Computed values

According to r2SCAN-L, the lanthanum scandium sulfide LaScS$_2$ (space group P4/mmm, #123) has a N(E) within ~0.4 eV of E$_F$ of 0.684 states/eV per atom and an excess enthalpy over a mechanical mixture of Fm$\bar{3}$m ScS and Fm$\bar{3}$m LaS of 175.5 meV per atom.
According to PET-OMat-S (machine-learned potential), the tantalum palladium germanide TaPdGe$_2$ (space group P4/nmm, #129) has an incompressibility of 147 GPa.
At the r2SCAN+D3(BJ) level, stibnite Sb$_2$S$_3$ (space group Pnma, #62) (+2% [001] uniaxial strain, lateral dimensions fixed) (remark: without LO-TO splitting) shows a maximum zone-center phonon frequency (no LO-TO splitting) of 347 cm⁻¹.
At the optB88-vdW level, Mg4TaNbN6 (space group C2) shows a calculated electronic band gap of 1.20 eV.
At the EAM (force field) level, Ti$_6$PdPt intermetallic (space group Pm$\bar{3}$, #200) (+0.75% biaxial strain parallel to (110)) shows a lowest optical phonon frequency at Γ (imaginary shown as negative) of 73.92 cm⁻¹.
At the DFT-PBEsol level, epsilon-ZrH$_2$ shows a calculated electronic band gap of 0.00 eV.
According to SevenNet-0 (machine-learned potential), the calcium lanthanum tantalum oxide Ca$_2$LaTaO$_6$ (space group R$\bar{3}$, #148) has an E$_f$ of -3.14 eV per atom.
According to hybrid DFT (HSE06), V$_4$GaSn intermetallic (space group P4/mmm, #123) (cell parameters taken from V$_4$GaGe) has a calculated electronic band gap of 0.00 eV.
At the DFT-PBEsol level, YIrPO (space group P4/nmm, #129) shows a lowest optical phonon frequency at Γ (imaginary shown as negative) of 55.43 cm⁻¹, a phonon-limited in-plane resistivity ρ$_{ab}$ at room temperature of 27.86 μΩ·cm, a phonon-limited electrical resistivity ρ$_c$ at room temperature of 692.6 μΩ·cm, an EPC constant λ of 0.458 and an electron mean free path at room temperature of 5.732 nm.
At the MACE-MPA-0 (machine-learned potential) level, CaB2C2 (space group Pnnm) shows a Hill-averaged shear modulus G$_H$ of 90.43 GPa, a VRH Young's modulus of 217.8 GPa, a Voigt-Reuss-Hill Poisson ratio ν$_{VRH}$ of 0.204, a polycrystalline longitudinal sound velocity of 9.739 km s⁻¹, a shear sound speed (polycrystalline) of 5.939 km s⁻¹ and a Debye temperature Θ$_D$ from the average sound velocity of 875.4 K.
At the PET-OMAD-S (machine-learned potential) level, the scandium gallium oxide Sc$_3$GaO (space group Pm$\bar{3}$m, #221) shows an incompressibility of 107 GPa.
According to hybrid DFT (HSE06), the silver silicide Ag$_4$Si (space group Cmmm, #65) has a N(E) within ~0.2 eV of E$_F$ of 0.310 states/eV per atom.
According to DFT (r2SCAN), ordered HfTe$_{0.5}$Se$_{0.5}$ (space group Imma, #74) (remark: doubtful: it includes the strain energy of another functional's geometry) has an E$_f$ of -0.97 eV per atom.
At the DFT-PBEsol level, Fr$_2$MnI$_2$Cl$_4$ (space group I4/mmm, #139) shows a lowest optical phonon frequency at Γ (imaginary shown as negative) of 32.45 cm⁻¹.
According to DFT (LDA), LaAgGa$_2$Al intermetallic (space group I$\bar{4}$m2, #119) has an E$_f$ of -0.56 eV per atom.
At the DFT (r2SCAN) level, wurtzite BeO (space group P6$_3$mc, #186) (-1.5% biaxial strain parallel to (11$\bar{2}$0)) shows a unit-cell parameter a of 2.669 angstrom, a c-axis lattice parameter of 4.310 angstrom, a ρ$_{calc}$ of 3.089 g/cc, an average nearest-neighbor distance ⟨d$_{NN}$⟩ of 1.628 angstrom, a shortest Be–X distance (X in the first shell) of 1.628 angstrom and a longest Be–X distance (X = first-shell neighbor) of 1.639 angstrom. Experimentally, unstrained BeO (P63mc) has a density of 3000 kg/m³ (300 K). Experimentally, unstrained BeO (wurtzite, P63mc) has a = 2.68, c = 4.37 Å.
At the HISS level, Ta$_2$VMo$_2$ intermetallic (space group R$\bar{3}$m, #166) shows an elastic modulus C$_{33}$ of 281.8 GPa, an elastic modulus C$_{44}$ of 99.54 GPa, a Voigt-Reuss-Hill Poisson ratio ν$_{VRH}$ of 0.367, a polycrystalline longitudinal sound velocity of 5.112 km s⁻¹, a shear sound speed (polycrystalline) of 2.346 km s⁻¹ and a Debye temperature Θ$_D$ from the average sound velocity of 313.5 K.
At the DFT (r2SCAN) level, K$_3$RbGe$_2$As$_4$ (space group Cm, #8) (+2% [100] uniaxial strain, lateral dimensions fixed) (remark: doubtful) shows an average electronic part of the relative permittivity of 5.996 and a mean long-wavelength refractive index of 2.449.
According to MS-PBEl, ScInS2 (space group R-3m) has a volume of 23.3 Å³ per atom.
At the hybrid DFT (HSE06) level, the lithium magnesium zinc arsenide Li$_2$MgZnAs$_2$ (space group P$\bar{4}$m2, #115) shows a calculated lowest direct band-gap energy E$_{dir}$ of 1.811 eV, a directionally averaged hole effective mass (harmonic mean) of 0.232 m_e, a Hill-averaged shear modulus G$_H$ of 41.97 GPa, a VRH Young's modulus of 100.1 GPa, an elastic modulus C$_{11}$ of 112.0 GPa and an elastic modulus C$_{12}$ of 22.47 GPa.
At the OFR2 level, Co$_3$CuAl$_2$ intermetallic (space group P4mm, #99) (biaxially strained by +3% in the (001) plane, cell otherwise fixed) shows a N(E) within ~0.2 eV of E$_F$ of 0.699 states/eV per atom, a degree of spin polarisation around E$_F$ of -37.21 %, a max. atomic spin moment m$_s$ of 1.566 μB, an E$_{strained}$ − E$_{unstrained}$ of 19.57 meV per atom and a half-trace of the in-plane stress tensor (compression negative) of 9.558 GPa.
According to PET-MAD-S 1.6 (machine-learned potential), Cs$_2$Ag$_2$ZnHgSe$_4$ (space group C222, #21) has an E$_f$ of -0.74 eV per atom.
At the DFT-PBEsol level, the strontium calcium aluminum nitride Sr$_2$CaAlN$_3$ (space group P4/mmm, #123) shows an E$_f$ of -0.75 eV per atom.
According to DFT (LDA), C15 NbCr$_2$ (space group Fd$\bar{3}$m, #227) has a N(E) within ~0.2 eV of E$_F$ of 1.205 states/eV per atom.
At the DFT (LDA) level, YTiMoIr$_2$ intermetallic (space group I$\bar{4}$m2, #119) shows a N(E) within ~0.2 eV of E$_F$ of 0.688 states/eV per atom.
According to DFT (r2SCAN), the tungsten tantalum niobium carbide WTaNb$_2$C$_2$ (space group P3m1, #156) has an electron-phonon resistivity at 300 K of 20.0 μΩ·cm.
At the AM05 level, LiLa2CuO2Te2 (space group P-4m2) shows a calculated electronic band gap of 1.63 eV.
At the hybrid DFT (HSE06) level, ordered In$_{0.25}$Al$_{0.75}$P (space group Amm2, #38) shows a calculated lowest direct band-gap energy E$_{dir}$ of 2.185 eV.
At the hybrid DFT (HSE06) level, In4PSb3 (space group P3m1) shows a volume of 32.6 Å³ per atom.
At the DFT (r2SCAN) level, Zr6Al2GaC3 (space group C2/m) shows an E$_f$ of -0.78 eV per atom.
At the hybrid DFT (HSE06) level, FeIr$_7$ intermetallic (space group Fm$\bar{3}$m, #225) (at p = 20 GPa) (remark: not the ground state) shows a degree of spin polarisation around E$_F$ of -8.02 % and a max. atomic spin moment m$_s$ of 3.678 μB.
At the hybrid DFT (HSE06) level, Cd$_2$BN$_2$Cl (space group C2/c, #15) shows a calculated lowest direct band-gap energy E$_{dir}$ of 3.251 eV.